At the HSE06 level, LaGaSiN [P4/nmm] shows an average volume per atom of 18 A^3/atom.
At the LDA level, CdZn3Te2Se2 [Pmm2] shows a me* of 0.07 m_e.
At the PBEsol level, antifluorite Na2Se shows a Poisson's ratio (Hill) of 0.251, a longitudinal acoustic velocity (polycrystalline average) of 4.145 km/s, a polycrystalline shear wave velocity of 2.389 km/s and a Debye temperature ΘD from the average sound velocity of 267.4 K.
According to PBEsol, Y2Hf3TiIr4 [C222] has an average volume per atom of 21 A^3/atom.